A neutral vacant N site (site 1 of 4) in Y6ScAlN8 (yttrium scandium aluminum nitride) [P2/m] (32-atom supercell, elemental reference states) was studied in r²SCAN+D3(BJ)-ATM, where its defect formation energy equals 3.34 eV.
A neutral vacant Nb site in Hf2TaNbC4 (hafnium tantalum niobium carbide) [R-3m] (32-atom supercell, elemental reference states) was studied in PBEsol, where its defect formation energy equals 7.13 eV.
Within SevenNet-l3i5 (machine-learned potential), a neutral vacant Zr site in ZrTa2C3 (zirconium tantalum carbide) [I4/mmm] (30-atom supercell, elemental reference states) is found to have a defect formation energy of 5.78 eV.
Within MACE-MPA-0 (machine-learned potential), a neutral vacant O site (next to 1 Ge and 2 Ti) in GeO4Ti [P21212] (24-atom supercell, elemental reference states) is found to have a defect formation energy of 4.45 eV.
Within vdW-DF2, a neutral Si antisite on the Au site in AuCuSi2 (gold copper silicide) [P2/m] (32-atom supercell, elemental reference states) (remark: doubtful: it includes the strain energy of another functional's geometry) is found to have a defect formation energy of 1.12 eV.
A neutral Sr antisite on the Ca site (next to 3 Ca, 1 Sr and 12 Zn) in SrCa3Zn8 intermetallic [P3m1] (36-atom supercell, elemental reference states) was studied in r2SCAN, where its defect formation energy equals 0.35 eV.
Within rVV10, a neutral vacant Ca site in CaTl2O4 (calcium thallium oxide) [Cmcm] (42-atom supercell, elemental reference states) (remark: doubtful: it includes the strain energy of another functional's geometry) is found to have a defect formation energy of 9.03 eV.
Within PBEsol, a neutral S interstitial in Mn2Cr3AlS8 [R-3m] (28-atom cell, from the pure elements) is found to have a defect formation energy of 1.61 eV.